First-principles data

Within r2SCAN+rVV10, Mn_4 on clean C54 TiSi2(001) (unreacted with the surface) (remark: this method missed its lab check; rests on an intact structure that is metastable against reacting with the surface; its magnetic state differs between methods; the thin slab distorts; the surface is metastable, as it has a lower form) is found to have a heaped or upright minus flat-lying energy difference of 1.08 eV.
Within HSE06 on r2SCAN geometries, an O atom (bonded to 3 In; 3.31 Å from the defect) at interstitial H (charge -1; as a hydroxyl; nearest metals In at 2.5 Å, In at 2.5 Å, In at 2.6 Å, In at 2.8 Å and In at 3.2 Å) in amorphous In-Ga oxide (In:Ga = 3:1) (remark: such values missed their lab check; a learned potential made the glass; metals trap two of the electrons, and in HSE06 such forms are almost never as stable as charge +1; includes a lasting rearrangement of the glass) is found to have an oxygen-17 quadrupolar coupling C_Q of 4.93 MHz.
A Zn vacancy complexed with N incorporated on the O sublattice in InGaZnO4 (No. 10) (with its cations ordered, on the O site with 2 Ga + 2 Zn neighbours at a mean 1.99 Å, net spin 2 μB at charge +1 and 1 μB at charge 0) was studied in HISS + one-dimensional multiphonon theory with HSE06 coupling (remark: one charge is never the lowest (negative U); other routes probably dominate; such values missed their lab check badly, and real capture can be far faster), where its electron capture cross-section σn at room temperature via direct multiphonon emission, defect charge q = +1 before capture equals 1.6e-16 cm².
Within r2SCAN on HSE06 geometries, Hf incorporated on the Zr sublattice complexed with Ge incorporated on the Zr sublattice in monoclinic ZrO2 (No. 14) (charge -1, spin 1/2, about C1 symmetry, nucleus: O with 3 Zr at 2.10 to 2.21 Å, 2.46 Å from the atom with the most spin) (remark: this charge is never the stable one; in a test radical the isotropic part was over 25% off the all-electron value) is found to have a ¹⁷O isotropic hyperfine coupling constant of -37.7 MHz and a ¹⁷O anisotropic HFCC A_aniso (A∥ = A_iso + 2A_aniso) of -8.05 MHz.